DFT results

crystal, space group, system, theory, remark, result
FeSi-type PtAl, -, 8 GPa, MACE-MPA-0 (machine-learned potential), -, atomic volume 14.1 Å³/atom
WMoN2, Pnnm, -, PET-MAD-S 1.6 (machine-learned potential), "doubtful: the cells may differ in a second way, such as a distortion that only some of them made, so their differences needn't come from the stated change", atomic volume 10.0 Å³/atom
indium suboxide, "Pn-3m, #224", 2 GPa, r2SCAN+D3(BJ), -, atomic volume 20.4 Å³/atom
GaB3N2P2, "P3m1, #156", -, GLLB-SC, -, calculated direct band gap 0.327 eV
HgPbO3, R32, -, GGA-PBEsol, doubtful, density of states N(E) averaged over approximately EF ± 0.2 eV 0.123 states/eV per atom
KNaBiNbO6, "Pmmm, #47", -, WC, -, calculated band gap 0.00 eV
YSc2InN4, "Pmm2, #25", -, AM05, doubtful: it includes the strain energy of another functional's geometry, heat of formation -1.52 eV atom⁻¹
HfZrCrN3, Imm2, -, MACE-MPA-0 (machine-learned potential), -, atomic volume 10.9 Å³/atom
LiAuCuTl, "F-43m, #216", -, GGA-PBEsol, -, heat of formation -0.17 eV atom⁻¹
Mg2Zn2S3Se, "P3m1, #156", -, SevenNet-l3i5 (machine-learned potential), -, atomic volume 22.6 Å³/atom
NaCaBO3, "C2/c, #15", -, r²SCAN, -, heat of formation -2.76 eV atom⁻¹
Mn2SiO4, Fd-3m, on the lattice of Co2SiO4, AM05, -, net magnetic moment μ 1.31 μ_B/atom
AgBGe, P63/mmc, -, GGA-PBE, -, density of states N(E) averaged over approximately EF ± 0.2 eV 0.155 states/eV per atom
MnFe2PdNi8, "P4mm, #99", -, vdW-DF-cx, doubtful: it includes the strain energy of another functional's geometry, heat of formation -0.06 eV atom⁻¹
Ga5AlN4P2, "P3m1, #156", -, PET-MAD-S 1.6 (machine-learned potential), -, elastic stiffness constant C44 67.31 GPa
HfGe2SiO8, Cmm2, -, r²SCAN, -, reciprocal of the direction-averaged inverse hole effective mass 1.634 m₀